With PBEsol on HSE06 geometries, we obtain for Pd on Hf's site in monoclinic HfO2 (P21/c) (charge -3, spin 1/2, about C1 symmetry, nucleus: O with 4 Hf at 2.08 to 2.32 Å, 4.56 Å from the atom with the most spin) an isotropic part of the ¹⁷O hyperfine tensor of -4.59 MHz, a ¹⁷O anisotropic HFCC A_aniso (A∥ = A_iso + 2A_aniso) of -1.24 MHz, a ¹⁷O quadrupole coupling constant of -0.67 MHz and an atomic spin population (Voronoi partitioning) of 0.009 electrons.
With harmonic transition-state theory on rev-vdW-DF2, we obtain for the surface reaction CH3CH(CH2)OH_ads → CH3C(CH2)OH_ads + H_ads on single-crystal W(110) (remark: this method missed its lab check on barriers) a log10 kf(200 °C) in s⁻¹ of 11.3, a log10 kf(300 °C) in s⁻¹ of 11.4, a log10 kf(400 °C) in s⁻¹ of 11.6 and a base-10 logarithm of the per-site reverse rate constant in s⁻¹ at 300 °C and unit coverages of 4.7.
Calculations on the reaction SiH4(g) + NH2* → NH(SiH3)* + H2(g) (exchange with a surface group; the molecule's Si atom gives one of its own H atoms to the leaving group, and takes the surface's) at a surface In atom on H-passivated InN(0001), except at the reaction site (H on three top atoms in four, a neighbouring In bears H, 1.30 nm² cell) with r²SCAN+rVV10 (remark: the surface rearranged as it relaxed) yield a d_Si-N (new bond, final state) of 1.69 Å and a d_Si-H (new bond, final state) of 1.48 Å.
Calculations on a bilayer of GaSe-type Ga2SSe (S-Ga-Ga-Se from the bottom) on GaSe in AbbA CaaC stacking (sites lettered from the bottom, anions in capitals, strained to a common lattice) with rev-vdW-DF2 (remark: not checked against measurements) yield a valence band maximum with respect to the top-surface vacuum level of -5.586 eV and a CBM vs. vacuum (top surface) of -4.198 eV.
Calculations on a single interstitial V atom in a-Si3N4 (charge 0, mean over cells' lowest sites) with DFT (r2SCAN) (remark: a learned potential made the glass; the guest binds to a flaw of the glass in some cells) yield a net atomic charge of V from Bader analysis of 1.36 e and a net spin moment of 2.5 μ_B.
Calculations on W randomly substituted for Ir in Ir (Fm-3m, No. 225) (2.9 per 100 lattice sites) with DFT (PBEsol) yield a minimum interatomic distance r_min for W-W pairs of 2.82 Å, a minimum W–Ir nearest-neighbor distance of 2.64 Å and a minimum interatomic distance r_min for Ir-Ir pairs of 2.67 Å.
With optB88-vdW//rev-vdW-DF2, we obtain for the reaction SiCl2* → SiCl* + Cl* on Si-terminated Mo3Si(110) precovered with 8.9 C per nm² (1.35 nm² cell) (remark: the same calculation in rev-vdW-DF2 missed its lab check on clean surfaces' barriers; the surface itself rearranges; an adsorbed state may be short-lived; the saddle has no imaginary mode on a rigid slab; may include a further rebuilding of the surface) a barrier height from the adsorbed reactant to the transition state of 0.39 eV.
Calculations on a short-circuited TiN(111)/ZrO2(001)/TiN(111) capacitor with a polar Pca2_1 film and Ti-terminated electrodes (8 cation planes thick, rock-salt TiN strained to fit the film, abrupt single-domain model, polarization counted from cubic fluorite, polarized from bottom to top, with one O moved from the film's outermost layer into the electrode at the top interface, one per 80 Å², neutral cell, planes counted from the interface that the polarization points away from) with r²SCAN+rVV10 (remark: not checked against measurements; an electrode reconstructed; the defect may be spread over several sites) yield a layer-averaged cation Bader charge (cation layer 1) of 2.21 e, a layer-averaged cation Bader charge (cation layer 2) of 2.67 e, a layer-averaged cation Bader charge (cation layer 3) of 2.68 e, a layer-averaged cation Bader charge (cation layer 4) of 2.68 e, a layer-averaged cation Bader charge (cation layer 5) of 2.68 e and a layer-averaged cation Bader charge (cation layer 6) of 2.67 e.
With PBE0-D3(BJ) on r²SCAN+rVV10 geometries, we obtain for the reaction Ge-Se + HBr → Ge-Br + H-Se of one molecule with one Ge-Se bond in GeSe2 in the amorphous state (mean over 3 typical bonds) (remark: barely checked against measurements; a learned potential made the glass; probably about 0.2 eV too low, to judge by coupled cluster on molecules; at some sites the attacked bond doesn't fully break; at some sites a higher saddle may lie on the way) a saddle-point energy (isolated molecule + pristine glass taken as zero) of 0.94 eV and a reaction barrier measured from the molecule's most stable state beside the bond of 0.98 eV.
With hybrid DFT (HSE06), we obtain for a Si dangling bond (backed by three Si, a centre of the Pb family) with B in place of the Si near the interface of interface between Si4O5N2 and Si(001) (0.9 Å into the Si from interface 1) (remark: one site in one model; not checked against measurements) a passivation reaction energy (negative if exothermic) exchanging atoms with α-rhombohedral B and Si (Fermi level at mid-gap of Si) of 0.48 eV.
Calculations on Sn in place of one Si atom 0.4 Å below the Si-terminated ZrSi2(021) surface (axes c < a < b) with rev-vdW-DF2 (remark: this method missed its lab check on pure metals; reference state: not fully relaxed) yield an energy of segregation from the corresponding site 5.3 Å deep to this site (negative if favorable) of -1.08 eV.
Calculations on an O atom (bonded to 2 In and 1 Ga; to 3 In and 1 Ga without the defect; 3.55 Å from the defect) at interstitial H (charge +1; as a hydroxyl; nearest metals Ga at 2.4 Å, In at 2.6 Å, In at 2.8 Å, In at 2.9 Å and Zn at 3.2 Å) in non-crystalline In–Ga–Zn oxide with [In]:[Ga]:[Zn] = 10:1:1 with HSE06 on r²SCAN geometries (remark: such values missed their lab check; a learned potential made the glass; includes a lasting rearrangement of the glass) yield a ¹⁷O quadrupole coupling C_Q (eQV_zz/h) of 4.35 MHz.
Calculations on a single Ni adatom at a triangular-microfacet step edge (B step) on the (111) face of Al with transition-state theory on r²SCAN+rVV10 (remark: this method missed its lab check on barriers; the adatom is metastable, as it's lower once it enters or rearranges the surface) yield a downhill hop rate across the step edge, per path, 25 °C of 2500 s⁻¹, a downhill hop rate across the step edge, per path, 100 °C of 170000 s⁻¹, a downhill hop rate across the step edge, per path, 250 °C of 2.1e+07 s⁻¹ and a downhill hop rate across the step edge, per path, 400 °C of 3e+08 s⁻¹.
With RPBE on rescaled r²SCAN geometries, we obtain for a freestanding [100]-oriented nanowire, 1.3 nm in diameter, of HfSi2 (Cmcm, No. 63) (30 atoms per repeat, as Hf10Si20, 300 K, current along the wire) (remark: not checked against measurements; partly reconstructed from the ideal cut) a G_ball of 4.09 G₀, a ballistic conductance per unit area of 0.234 ×10¹⁵ S/m², a specific ballistic conductance (G/A) divided by its bulk value of 0.617 and a ratio of electrical conductivity to that of the bulk for a common constant relaxation time of 0.245.
With DD-RSH-CAM, we obtain for Be incorporated on the Hf sublattice in 1T-HfS2 (P-3m1, No. 164) a (0/2-) thermodynamic transition level above the valence band edge of 0.98 eV and a (0/2-) thermodynamic transition level below the conduction band edge of 1.08 eV.
Calculations on Ti substituting for Si at an undissociated 60° dislocation in Si (Fd-3m, No. 227) (Burgers vector 1/2⟨110⟩, line along ⟨110⟩, glide plane (111), core structure: glide set, with a 5/7 ring and its core atoms paired along the line, one defect per 15.4 Å of line) with HSE06 on r²SCAN geometries (remark: not checked against measurements) yield an equilibrium charge state q at the dislocation core for EF = E_VBM + Eg/2 of 0.00 e, a thermodynamically stable defect charge state in bulk, midgap Fermi level of 0.00 e and a 0/-1 charge-state transition energy in the bulk crystal, away from the dislocation, referenced to the bulk valence band edge of 0.96 eV.